DD-PBE0 on HSE06 geometries predicts that a vacancy–nitrogen defect pair (VO–NO) in wurtzite OZn (P63mc) (charge 0, spin 1/2, about Cs symmetry, nucleus: Zn with 3 O at 1.93 to 1.98 Å, 3.37 Å from the atom with the most spin) (remark: this charge is never the stable one) has a quadrupole coupling eQVzz/h of ⁶⁷Zn of 40.6 MHz and a net spin on the atom (in its Voronoi cell) of 0.134 electrons.